At the r²SCAN level, In$_{6}$PdMg$_{5}$ [Immm, No. 71] shows a reflectivity (450 nm) of 80 %, a reflectivity (550 nm) of 79 %, a reflectivity (633 nm) of 74 % and a reflectivity (650 nm) of 73 %.